DFT results

PBEsol gives a neutral Sb vacancy in Hf2Zr3Sb3 in P63/mcm (32-atom cell) a density of states within about 0.4 eV of the Fermi energy of 0.791 states/eV per atom.
LDA gives SrCa2Te3 in Immm (remark: doubtful: it includes the strain energy of another functional's geometry) a ΔEf of -1.70 eV per atom.
r2SCAN gives the (100) surface of Ti5Cu in Cmmm (8.0 Å film) a γ_surf of 1.87 J/m2.
HSE06 predicts that the (100) face of LaFeSn₃ in No. 107 (4.7 Å film) has a net magnetization of 0.60 Bohr magnetons per atom.